First-principles data

compound, space group, case, method, result, experimental value
TiMoRu2, P4/mmm, -, PET-MAD-S 1.6 (machine-learned potential), lowest ω_opt(Γ) (< 0 if imaginary) 113.8 cm⁻¹, -
L12 Fe3Ga, Pm-3m, "-2.4% strain along [001], no Poisson relaxation", DFT-PBE, lowest ω_opt(Γ) (< 0 if imaginary) 189.3 cm⁻¹, -
tantalum ditelluride (TaTe2), -, free-standing 2D crystal, DFT (LDA), lowest ω_opt(Γ) (< 0 if imaginary) 106.8 cm⁻¹, -
W2S3Se, P-3m1, "(0001)-plane biaxial strain: +2.4%, cell clamped out of plane", GFN1-xTB (tight binding), lowest ω_opt(Γ) (< 0 if imaginary) 14.04 cm⁻¹, -
Co3Pt2Pd3, P4mm, -, EAM (force field), lowest ω_opt(Γ) (< 0 if imaginary) 90.09 cm⁻¹, -
Cs2NaPb3I9, P-3m1, -, DFT-PBE, lowest ω_opt(Γ) (< 0 if imaginary) -75.70 cm⁻¹, -
HgZnS2, P3m1, -, Stillinger-Weber (force field), lowest ω_opt(Γ) (< 0 if imaginary) 42.71 cm⁻¹, -
Ru2FeSi, Fm-3m, -, SevenNet-l3i5 (machine-learned potential), lowest ω_opt(Γ) (< 0 if imaginary) 150.3 cm⁻¹, -
SnSi3, R3m, at the lattice parameters of GeSi3, DFT-PBE, lowest ω_opt(Γ) (< 0 if imaginary) 49.14 cm⁻¹, -
NbVN2, Pmm2, +0.8% biaxial strain in the (001) plane, SevenNet-l3i5 (machine-learned potential), lowest ω_opt(Γ) (< 0 if imaginary) -108.5 cm⁻¹, -
ScVB4, Pmmm, -, MACE-MPA-0 (machine-learned potential), lowest ω_opt(Γ) (< 0 if imaginary) 219.4 cm⁻¹, -
B2NP, P3m1, +1% axial strain in the [0001] direction, DFT-PBEsol, lowest ω_opt(Γ) (< 0 if imaginary) 271.4 cm⁻¹, -
In2GaAlSb4, P3m1, (0001) plane strained biaxially by +1.2%, DFT-PBEsol, lowest ω_opt(Γ) (< 0 if imaginary) 27.61 cm⁻¹, -
tetragonal rutile tin dioxide, -, (110) plane strained biaxially by -1%, DFT (LDA), lowest ω_opt(Γ) (< 0 if imaginary) 63.31 cm⁻¹, -
InGaSe2, -, "free-standing 2D crystal, biaxial strain ε∥ = +4%", DFT-PBEsol, lowest ω_opt(Γ) (< 0 if imaginary) 44.04 cm⁻¹, -
HfNb3N4, Imm2, -, PET-OMat-S (machine-learned potential), lowest ω_opt(Γ) (< 0 if imaginary) 147.6 cm⁻¹, -
hafnium disulfide (HfS2), -, free-standing 2D crystal, MACE-MPA-0 (machine-learned potential), lowest ω_opt(Γ) (< 0 if imaginary) 161.1 cm⁻¹, -
α-AlF3, R-3c, -, DFT-r2SCAN, lowest ω_opt(Γ) (< 0 if imaginary) 119.4 cm⁻¹; average ε∞ 1.929; isotropically averaged refractive index n(λ → ∞) 1.389; extraordinary minus ordinary refractive index 0.001, refractive index = 1.376
2H-tungsten diselenide, -, "(0001)-plane biaxial strain: -2.25%, cell clamped out of plane", PET-MAD-S 1.6+D3(BJ) (machine-learned potential), lowest ω_opt(Γ) (< 0 if imaginary) 23.11 cm⁻¹, -
Ti2TaMoCo8, P3m1, -, PET-OMat-S (machine-learned potential), lowest ω_opt(Γ) (< 0 if imaginary) 41.90 cm⁻¹, -
Hf4Ti3C3N4, I4mm, -, PET-OMat-S (machine-learned potential), lowest ω_opt(Γ) (< 0 if imaginary) 74.35 cm⁻¹, -
Sc3BSn, Pm-3m, -2% axial strain in the [111] direction, DFT-PBEsol, lowest ω_opt(Γ) (< 0 if imaginary) 127.4 cm⁻¹, -
indium nitride (InN), -, (0001) plane strained biaxially by +2.4%, GFN1-xTB (tight binding), lowest ω_opt(Γ) (< 0 if imaginary) 67.41 cm⁻¹, -
InBN2, P3m1, -, AM05, lowest ω_opt(Γ) (< 0 if imaginary) 184.7 cm⁻¹, -